Simulation summary

With RPBE, we obtain for Ni<sub>2</sub>CuSn (space group Ama2, orthorhombic) a N(E) within ~0.2 eV of E<sub>F</sub> of 0.631 states/eV per atom.

With WC, we obtain for a (001)-oriented film of CuAuSn (around 13 angstroms thick, outermost tin swapped out for silicon) (remark: doubtful) a N(E) within ~0.2 eV of E<sub>F</sub> of 0.323 states/eV per atom.

Calculations on the FeSi-type PtAl(110) surface (10.3 Å thick layer) with DFT (PBEsol) yield a N(E) within ~0.2 eV of E<sub>F</sub> of 0.358 states/eV per atom.

Calculations on the HfVSe<sub>4</sub>(001) surface (space group P2<sub>1</sub>/c, monoclinic) (8.9 Å thick layer) with DFT (r2SCAN) yield a N(E) within ~0.2 eV of E<sub>F</sub> of 0.378 states/eV per atom, a spin polarization near E<sub>F</sub> of 83.18 % and a max. atomic spin moment m<sub>s</sub> of 1.662 Bohr magnetons.

With DFT (PBEsol), we obtain for a (0001)-oriented film of Te (around 12 angstroms thick, outermost tellurium swapped out for sulfur) (remark: doubtful) a N(E) within ~0.2 eV of E<sub>F</sub> of 0.112 states/eV per atom.

With DFT (LDA), we obtain for the YTaC<sub>2</sub>(10-10) surface (space group R-3m, rhombohedral) (5.6 Å thick layer) a N(E) within ~0.2 eV of E<sub>F</sub> of 0.620 states/eV per atom.

With r2SCAN+SOC, we obtain for the TiTaN<sub>2</sub>(10-10) surface (space group P-3m1, trigonal) (12.7 Å thick layer) a N(E) within ~0.2 eV of E<sub>F</sub> of 0.572 states/eV per atom.

Calculations on the B19 MoPt(001) surface (19.7 Å thick layer) with PBE+rVV10L yield a N(E) within ~0.2 eV of E<sub>F</sub> of 0.798 states/eV per atom.

With DFT (PBE), we obtain for the (101) surface of AuTl2 (space group I4/mcm) (11.1 Å film) a N(E) within ~0.2 eV of E<sub>F</sub> of 0.360 states/eV per atom.

With rev-vdW-DF2, we obtain for a 2D sheet of CuAlPBr (space group R3m, rhombohedral) (1L) a N(E) within ~0.2 eV of E<sub>F</sub> of 0.506 states/eV per atom.

Calculations on the CdSiAs<sub>2</sub>(11-20) surface (space group R3m, rhombohedral) (6.1 Å thick layer) with DFT (PBEsol) yield a N(E) within ~0.2 eV of E<sub>F</sub> of 0.578 states/eV per atom.

With r2SCAN+rVV10, we obtain for the TiVCN(110) surface (space group P4/mmm, tetragonal) (8.3 Å thick layer) a N(E) within ~0.2 eV of E<sub>F</sub> of 0.591 states/eV per atom.

With DFT (PBE), we obtain for the Nb<sub>5</sub>CN<sub>4</sub>(110) surface (space group I4/m, tetragonal) (19.7 Å thick layer) a N(E) within ~0.2 eV of E<sub>F</sub> of 0.394 states/eV per atom.

With DFT (PBEsol), we obtain for MoRu (space group P-6m2, hexagonal) a N(E) within ~0.2 eV of E<sub>F</sub> of 0.891 states/eV per atom and an average Fermi velocity of 5.115 10⁵ m/s.

Calculations on the ZrGa2-type TiAl<sub>2</sub>(100) surface (5.9 Å thick layer) with DFT (r2SCAN) yield a N(E) within ~0.2 eV of E<sub>F</sub> of 0.575 states/eV per atom.

Calculations on VBC (space group P-6m2, hexagonal) with DFT (LDA) yield a N(E) within ~0.2 eV of E<sub>F</sub> of 0.640 states/eV per atom and an average Fermi velocity of 4.421 10⁵ m/s.

Calculations on the (001) surface of VO<sub>2</sub>(R) (7.0 Å thick layer) with vdW-DF-cx yield a N(E) within ~0.2 eV of E<sub>F</sub> of 0.457 states/eV per atom, a spin polarization near E<sub>F</sub> of 84.77 % and a max. atomic spin moment m<sub>s</sub> of 0.885 Bohr magnetons.

With DFT (PBE), we obtain for the C54-TiSi<sub>2</sub>(001) surface (10.7 Å thick layer) a N(E) within ~0.2 eV of E<sub>F</sub> of 0.616 states/eV per atom.

Calculations on the hexagonal close-packed Ru(11-20) surface (9.5 Å thick layer) with DFT (PBE) yield a N(E) within ~0.2 eV of E<sub>F</sub> of 1.443 states/eV per atom.

With DFT (LDA), we obtain for a (100)-oriented film of RuNi (t<sub>film</sub> ≈ 8 Å, surface ∥ parent {111}_cubic) a N(E) within ~0.2 eV of E<sub>F</sub> of 1.427 states/eV per atom.

Calculations on a (101)-oriented film of RuNiSi<sub>4</sub> (~13 Å slab cut parallel to {111} of the cubic parent structure, with Al occupying the outermost Si sites) with DFT (PBEsol) yield a N(E) within ~0.2 eV of E<sub>F</sub> of 0.425 states/eV per atom.

With DFT (r2SCAN), we obtain for the (10-10) surface of Ti2CN (space group R-3m) (4.3 Å film) a N(E) within ~0.2 eV of E<sub>F</sub> of 0.467 states/eV per atom.

With DFT (PBE), we obtain for a (100) film of Fe2Ni3 (about 7 Å thick ({211} on the underlying cubic axes), with Pd for the outermost Fe) a N(E) within ~0.2 eV of E<sub>F</sub> of 1.009 states/eV per atom, a spin polarization near E<sub>F</sub> of -68.47 % and a max. atomic spin moment m<sub>s</sub> of 2.656 Bohr magnetons.

Calculations on CsCl-type RuAl with DFT (PBE) yield a N(E) within ~0.2 eV of E<sub>F</sub> of 0.766 states/eV per atom and an average Fermi velocity of 5.735 10⁵ m/s.

With DFT (PBEsol), we obtain for the TiCd(100) surface (space group P4/nmm, tetragonal) (7.2 Å thick layer) a N(E) within ~0.2 eV of E<sub>F</sub> of 1.329 states/eV per atom.

With DFT (LDA), we obtain for a sheet of ScPd5I2 (space group I4/mmm) (1 layer) (remark: doubtful) a N(E) within ~0.2 eV of E<sub>F</sub> of 0.488 states/eV per atom.

With vdW-DF-cx, we obtain for ZrNiGe2 (space group Pmn21) a N(E) within ~0.2 eV of E<sub>F</sub> of 0.389 states/eV per atom.

With PBE+D3(BJ), we obtain for a 2D sheet of ReSTe (space group P6<sub>3</sub>mc, hexagonal) (2-layer) a N(E) within ~0.2 eV of E<sub>F</sub> of 0.810 states/eV per atom.

With optB88-vdW, we obtain for TaNbC<sub>2</sub> (space group P4/mmm, tetragonal) a N(E) within ~0.2 eV of E<sub>F</sub> of 0.336 states/eV per atom and an average Fermi velocity of 8.639 10⁵ m/s.

Calculations on the (0001) surface of Hg3Li (space group P63/mmc) (9.6 Å film) with DFT (PBE) (remark: doubtful) yield a N(E) within ~0.2 eV of E<sub>F</sub> of 0.515 states/eV per atom.

With DFT (LDA), we obtain for the (001) surface of CoCu2 (space group I4/mmm) (22.0 Å film) a N(E) within ~0.2 eV of E<sub>F</sub> of 0.920 states/eV per atom, a spin polarization near E<sub>F</sub> of -61.26 % and a max. atomic spin moment m<sub>s</sub> of 1.498 Bohr magnetons.

Calculations on the LiGe(001) surface (space group I4<sub>1</sub>/amd, tetragonal) (22.9 Å thick layer) with DFT (PBEsol) yield a N(E) within ~0.2 eV of E<sub>F</sub> of 0.195 states/eV per atom.